Simulation summary

1. lutetium tetraboride in P4/mbm, cell and coordinates from the r²SCAN meta-GGA: r²SCAN+SOC + Boltzmann transport with a constant mean free path (remark: the same calculation in r2SCAN missed its lab check; so anisotropic that a polycrystal's value can lie far from the mean) apparent carrier density from the size of the mean Hall coefficient at 295 K 1.26 ×10²² cm⁻³, Hall mobility at 295 K per nm of mean free path 1.71 cm²/(V s)
2. gaseous GaH3(OMe2), name: (dimethyl ether)trihydridogallium: r²SCAN-D4//ωB97X-D3(BJ) (remark: not checked against measurements; the ion is at best metastable) anion vertical detachment energy (the anion is in loosely held pieces) 1.24 eV
3. the gas-phase dissociative ionization e⁻ + SiCl4(PMe3) → SiCl3(PMe3)⁺ + Cl + 2 e⁻: ωB97M-V//ωB97X-D3(BJ) (remark: not checked against measurements) thermochemical threshold energy at 0 K 9.01 eV
4. wurtzite GaN co-doped with Li (8.33% of cation sites) and Ta (8.33% of cation sites), fully relaxed, single Ga<sub>40</sub>Li<sub>4</sub>Ta<sub>4</sub>N<sub>48</sub> SQS: PBEsol (remark: not checked against measurements) static permittivity perpendicular to c (at fixed strain) 11.45, static permittivity along c (at fixed strain) 15.92